Q: What does HSE06 ΔSCF on r2SCAN+rVV10 geometries give for a C atom (in a molecule with no bond to the surface; bonded to 2 H, N and C) of intact adsorbed (3-aminopropyl)triethoxysilane on amorphous SiO2 with 4.1 OH per nm² (coverage 0.69 per nm²) (remark: not checked against measurements; one small patch, and a learned potential made the glass; the surface is metastable, as it has a lower form)?
A: The core-level C 1s binding-energy shift (relative to C bonded to 2 H, N and C in gaseous APTES) is 0.45 eV.